We ran HSE06 on r2SCAN geometries on an O atom (bonded to 1 In, 1 Ga and 2 Zn; 3.99 Å from the defect) at an O vacancy holding one H (charge -1; as H on metal; the missing O was bonded to 2 In and 1 Zn; nearest metals In at 2.0 Å, In at 2.1 Å, Zn at 2.4 Å, Ga at 2.8 Å and Ga at 2.9 Å) in InGaZnO₄ (amorphous) (remark: such values missed their lab check; a learned potential made the glass; metals trap two of the electrons, and in HSE06 such forms are almost never as stable as charge +1) and found that its nuclear quadrupole coupling constant C_Q of ¹⁷O is -1.21 MHz.